Calculated properties

* ZnO, Si on the Zn site (Si<sub>Zn</sub>), charge +2, C3v symmetry, atom: the defect's Si, with 4 O as neighbours: DFT-r2SCAN ω<sub>E</sub> (stiffest axis, all other atoms clamped) 618 cm^-1, middle principal Einstein frequency of the atom with the rest of the lattice held fixed 617 cm^-1, ν̃_E (softest axis, all other atoms fixed) 607 cm^-1
* cubic ZrN [#225], Sn on the N site (Sn<sub>N</sub>), rich limits from the elemental reference phases or the onset of spontaneous vacancy formation, neglecting secondary compound phases: DFT-r2SCAN (remark: not checked against measurements) defect formation energy of dissolved Sn, Zr-rich chemical potentials, bulk Sn reference 6.71 eV, defect formation energy of dissolved Sn, N-rich chemical potentials, bulk Sn reference 8.93 eV
* cubic W [#229], [1-11] step on the (110) surface, W atom coordinated by 8 atoms within 3.28 Å, non-reconstructed (4 3 -1) vicinal with single-height steps separating terraces of width 9.0 Å: DFT-PBEsol outward relaxation perpendicular to the vicinal surface relative to the bulk-terminated position -0.19 Å, average relative bond-length change Δd/d<sub>bulk</sub> -2.7 %, centre of gravity of the occupied d states referenced to the Fermi energy -2.25 eV
* PF<sub>3</sub>* on Al/Ir-terminated IrAl(110): detailed balance with unit sticking on rev-vdW-DF2 (remark: this method missed its lab check on binding energies) log10(k<sub>des</sub>/s⁻¹) at 200 °C -3.3, log10(k<sub>des</sub>/s⁻¹) at 300 °C 0.1, log10(k<sub>des</sub>/s⁻¹) at 400 °C 2.5
* α-GeTe [#160], Pb on the Ge site (Pb<sub>Ge</sub>), atoms exchanged with reservoirs of the pure elements: DFT-HSE06 (remark: not checked against measurements) formation energy ΔE<sub>f</sub> with the Fermi level at the center of the bandgap -0.45 eV, defect charge state q (E<sub>F</sub> at midgap) 0.00 e, formation energy (charge 0, Fermi level at VBM) -0.45 eV
* (0001)-oriented rhenium with a clean surface, etch step HF(g) → F (on 3 Re) + H (on 3 Re) (HF breaking its H-F bond), 1.05 nm^2 surface supercell: r2SCAN+rVV10 ZPE(TS) − ZPE(adsorbed state) -0.13 eV, ΔZPE of the transition state relative to the separated reactants -0.10 eV, zero-point vibrational energy correction to the adsorption energy before reaction 0.03 eV, zero-point correction to ΔE<sub>r</sub>, infinitely separated reactants to product -0.01 eV
* tetragonal rutile SnO<sub>2</sub>, N on the O site next to a vacant O site (N<sub>O</sub>–Va<sub>O</sub>), most stable geometry for each charge state: DD-r2SCAN (remark: the supercell may bias an open shell's anisotropy; not checked against measurements) lowest principal value of the force dipole tensor at defect charge q = +2, Fermi level at the top of the valence band (positive when it dilates the crystal) -5.4 eV, elastic dipole tensor, middle principal component, q = +2, E<sub>F</sub> at VBM, positive if the defect expands the lattice 11.2 eV, maximum eigenvalue of the elastic dipole tensor P<sub>ij</sub> for q = +2 and E<sub>F</sub> = E<sub>VBM</sub> (positive = expansive) 13.4 eV
* H-covered Si(001)-2×1, strained by +1.5% in its plane, reaction H* + H* → H2(g) (recombinative desorption) at the two atoms of one dimer (Si-H and Si-H), 2.44 nm² cell: transition-state theory on HSE06-D3(BJ)//r2SCAN+rVV10 with a ωB97M-V cluster correction (remark: r2SCAN+rVV10 missed its lab check on barriers) log10(k/s⁻¹) at 400 °C -7.5, log10(k/s⁻¹) at 600 °C -2.7, log10(k/s⁻¹) at 800 °C 0.4, log10(k/s⁻¹) at 1000 °C 2.4